DFT results

RPBE run on FeCo [No. 221] (remark: doubtful: the cells may differ in a second way, such as a distortion that only some of them made, so their differences needn't come from the stated change) finished: density of states within about 0.4 eV of the Fermi level = 0.629 states/eV per atom, spin polarisation near the Fermi level = -54.32 %, largest spin moment on one atom = 2.734 μB; vs measured: ordered moment = 2.9 μB (for Fe, ordered alloy, neutron diffraction and magnetometer)
EAM (force field) run on NiCo7Fe8 [No. 123], (001) biaxial strain, ε = +0.5% finished: volume = 11 Å³ per atom